Calculated properties

## ZrCp(NMe2)3 adsorbed on α-cristobalite SiO2(101) with 4.9 single silanols per nm², coverage 0.61 per nm², intact
ωB97M-V//r2SCAN+rVV10 results
remark: the same calculation in r2SCAN+rVV10 missed its lab check; at best metastable, as a reacted form is lower in r2SCAN+rVV10
E_ad (negative values indicate attraction to the surface): -1.10 eV